Compound, System, Functional, Remark, Solute segregation energy with respect to the most stable solute site in bulk Mo (negative for attraction) [eV]
interstitial O at the asymmetric 61.9° grain boundary (1 -5 5)/(-7 -1 1) (Σ17) in bcc Mo, "site ranked 26 of 60 from the most stable by a learned potential, 0.71 solute atoms per nm²", RPBE, not checked against measurements, -1.68